First-principles data

Compound & Theory & Remark & Result \\
\hline
Au3Cu on InP(001) & r²SCAN with HSE06 band edges & this method failed its lab check & barrier height Φ$_{Bn}$ 0.50 eV; barrier height Φ$_{Bp}$ 0.84 eV \\
interface between α-FeSi$_2$ and AlAs(001) & r²SCAN with HSE06 band edges & this method failed a lab check: a barrier's change between two contacts on one III–V crystal; this method failed a lab check: a barrier's change between two nitrides or other such compounds on Si or Ge & barrier height Φ$_{Bn}$ 0.87 eV; barrier height Φ$_{Bp}$ 1.13 eV \\
interface between MgY and SiGe(001) & r²SCAN with HSE06 band edges & this method failed its lab check & barrier height Φ$_{Bn}$ 0.32 eV; barrier height Φ$_{Bp}$ 0.71 eV \\
interface between VSi$_2$ and Si(001), with P segregated at the interface & r²SCAN with HSE06 band edges & this method failed its lab check & barrier height Φ$_{Bn}$ 0.60 eV; barrier height Φ$_{Bp}$ 0.52 eV \\
interface between W(110) and YAlO$_3$(100) (orthorhombic perovskite type) & r²SCAN+rVV10 with HSE06 band edges & - & barrier height Φ$_{Bn}$ 3.05 eV \\
a-Al$_{0.7}$Ta$_{0.3}$O$_{1.8}$–GaN interface & r²SCAN with hybrid band edges & a learned potential made the glass; this method failed a lab check: barrier for electrons & band offset CBM(Al$_{0.7}$Ta$_{0.3}$O$_{1.8}$) − CBM(GaN) 2.195 eV \\
In on InGaAs2(110) & r²SCAN with HSE06 band edges & this method failed a lab check: a barrier's change between two contacts on one III–V crystal; this method failed a lab check: a barrier's change between two nitrides or other such compounds on Si or Ge & barrier height Φ$_{Bn}$ 0.10 eV; barrier height Φ$_{Bp}$ 0.42 eV \\
interface between VSi$_2$ and Si(111), with Sn segregated at the interface & r²SCAN with HSE06 band edges & this method failed its lab check & barrier height Φ$_{Bn}$ 0.54 eV; barrier height Φ$_{Bp}$ 0.58 eV \\
film of Pd(111) on HgCdO$_2$(100) & r²SCAN+rVV10 with HSE06 band edges & this method failed a lab check: a barrier's change between two metals on one substrate & barrier height Φ$_{Bn}$ 0.24 eV; barrier height Φ$_{Bp}$ 1.61 eV \\
Rh(111) on ZrO2(001) (baddeleyite structure) & r²SCAN+rVV10 with HSE06 band edges & - & barrier height Φ$_{Bn}$ 1.74 eV \\
GdSi on Si(001), with segregated Ag & r²SCAN with HSE06 band edges & this method failed its lab check; 4f levels left out & barrier height Φ$_{Bn}$ 0.35 eV; barrier height Φ$_{Bp}$ 0.77 eV \\
Fm-3m GdSb(100) on Pnma BaCl2(100) & r²SCAN+rVV10 with HSE06 band edges & this method failed a lab check: a barrier's change between two metals on one substrate; 4f levels left out & barrier height Φ$_{Bn}$ 1.75 eV; barrier height Φ$_{Bp}$ 4.50 eV \\
interface between V$_3$Si and AlP(110) & r²SCAN with HSE06 band edges & this method failed a lab check: a barrier's change between two contacts on one III–V crystal; this method failed a lab check: a barrier's change between two nitrides or other such compounds on Si or Ge & barrier height Φ$_{Bn}$ 0.79 eV; barrier height Φ$_{Bp}$ 1.47 eV \\
interface between ZrCr$_2$ and c-BN(110) & r²SCAN with HSE06 band edges & this method failed its lab check & barrier height Φ$_{Bn}$ 3.35 eV; barrier height Φ$_{Bp}$ 2.43 eV \\
film of BaAg$_5$(10-10) on monoclinic Al$_2$O$_3$(100) & r²SCAN+rVV10 with HSE06 band edges & this method failed a lab check: a barrier's change between two metals on one substrate & barrier height Φ$_{Bn}$ 1.72 eV; barrier height Φ$_{Bp}$ 4.92 eV \\
interface between Rh$_2$Si and AlN(0001) & r²SCAN with HSE06 band edges & this method failed its lab check & barrier height Φ$_{Bn}$ 2.76 eV; barrier height Φ$_{Bp}$ 2.85 eV \\